DFT results

3-hexyne adsorbed on α-cristobalite SiO2(101) with 4.9 single silanols per nm², molecularly adsorbed at 0.61 per nm² by r2SCAN+rVV10 -> closest nonbonded contact between adsorbate C and surface H 2.12 Å
benzene adsorbed on TiN(111), with a full layer of O in the places of the next N, and H on one O in three, molecularly adsorbed at 1.08 per nm² by r2SCAN+rVV10 (remark: an idealized termination) -> closest nonbonded contact between adsorbate C and surface H 2.41 Å
SiMe3(NEt2) adsorbed on 4H-SiC(0001), with one OH on each top Si atom, molecularly adsorbed at 1.02 per nm² by r2SCAN+rVV10 (remark: an idealized termination) -> closest nonbonded contact between adsorbate C and surface H 2.54 Å
SiMe3Cl adsorbed on hydroxylated rutile SnO2(110), with 4.7 terminal OH and 4.7 bridging OH per nm², molecularly adsorbed at 0.78 per nm² by r2SCAN+rVV10 -> closest nonbonded contact between adsorbate C and surface H 2.54 Å
benzene adsorbed on diamond(100)-(2×1), with one H on each dimer atom, molecularly adsorbed at 0.99 per nm² by r2SCAN+rVV10 -> closest nonbonded contact between adsorbate C and surface H 2.81 Å
Ta(NtBu)(NEt2)3 adsorbed on hydroxylated α-Al2O3(0001), with 15.3 bridging OH per nm², molecularly adsorbed at 0.73 per nm² by r2SCAN+rVV10 -> closest nonbonded contact between adsorbate C and surface H 2.41 Å, largest adsorption-induced change in Ta-N bond length -0.013 Å
trifluoroacetylacetone (enol) adsorbed on Si(100)-(2×1), with one H on each dimer atom, molecularly adsorbed at 0.85 per nm² by r2SCAN+rVV10 (remark: at best metastable, as a reacted form is lower in r2SCAN+rVV10) -> closest nonbonded contact between adsorbate C and surface H 2.72 Å